Simulation summary

Ba2AuP [Fm-3m]
functional: SOGGA11
C44: 14.24 GPa
Poisson's ratio (Hill): 0.224
polycrystalline P-wave velocity: 2.865 km/s
v_t (polycrystal): 1.709 km/s
Debye temperature from elastic wave velocities: 178.7 K

CsNa2H3 [Immm]
functional: r2SCAN+D3(BJ)
harmonic average of the effective mass of holes over crystal directions: 1.087 m_e

CuInCl4 [I-4]
functional: HSE
remark: doubtful: it relaxed to a cell whose proportions differ from the given one's by over 8%
lowest optical-branch frequency at the BZ center (negative for an imaginary mode): 46.05 1/cm

Pd5Sn [R32]
functional: MACE-MPA-0 (machine-learned potential)
lowest optical-branch frequency at the BZ center (negative for an imaginary mode): 60.66 1/cm

LuInTe2 [R3m]
functional: N12
lowest optical-branch frequency at the BZ center (negative for an imaginary mode): 51.90 1/cm

CrB-type YGe, +1.2% shear strain between [010] and [100]
functional: HSE
computed bandgap energy: 0.00 eV
measured: unstrained YGe (Cmcm): band gap = 0 eV (metallic, no gap)

Mn6Ga2SnSi3 [Cmmm]
functional: PBEsol+SOC
DOS near E_F (about ±0.4 eV): 0.822 states/eV per atom
maximum site-projected spin moment: 1.799 μ_B
largest orbital moment magnitude on any atom: 0.027 μ_B

Hf3Ru2Pd [P4/mmm]
functional: r²SCAN
remark: without LO-TO splitting
highest phonon wavenumber at q = 0 (without LO–TO splitting): 195 1/cm

Ba2Ta2Se2OF2 [I4/mmm]
functional: MACE-MPA-0 (machine-learned potential)
lowest optical-branch frequency at the BZ center (negative for an imaginary mode): -45.89 1/cm

Al5P2AsSb2 [I-4m2]
functional: HSE
computed smallest direct gap: 1.429 eV

TiVC2 [P4/mmm]
functional: HSE
DOS near E_F (about ±0.4 eV): 0.300 states/eV per atom

ZrGe [Cm], at 3 GPa
functional: r²SCAN
mass per unit volume: 6.928 g/cm3
⟨d_NN⟩: 2.706 Å
mean Zr-site bond distance (CN = 4): 2.771 Å